Calculated properties

wurtzite gallium(III) nitride, S_N-Va_Ga complex, charge +1, spin 3/2, about C3v symmetry, nucleus: Ga with 4 N at 1.93 to 1.94 Å, 1.93 Å from the atom with the most spin, mean of 6 alike by PBEsol on HSE06 geometries (remark: the ground state is unsure; the isotropic part lacks core polarization) → isotropic ⁶⁹Ga hyperfine coupling a -30.8 MHz, axial ⁶⁹Ga hyperfine coupling b (A∥ = a + 2b) 0.60 MHz